Calculated properties

## α-Si3N4 (space group P31c), Hf on Si's site, on the 6c site with 4 N neighbours at a mean 1.74 Å, in the growth that favours it most, with chemical potentials relative to the elements of -2.99 eV for Hf and -1.6 eV for Si
r2SCAN with HSE06 band edges results
remark: not converged with the cell's size; an unsure finite-size correction; not checked against measurements
formation energy in the -3 charge state with the Fermi level at the valence band maximum: 18.28 eV
formation energy in the -4 charge state with the Fermi level at the valence band maximum: 24.11 eV